Simulation summary

Crystal  Space group  Case  Functional  Result
In3Rh  Pnma  at 4 GPa  LDA  density of states N(E) averaged over approximately EF ± 0.4 eV 0.407 states/eV per atom
Sr5S4Se  C2/m  -  PBEsol  volume per atom 27.3 A^3/atom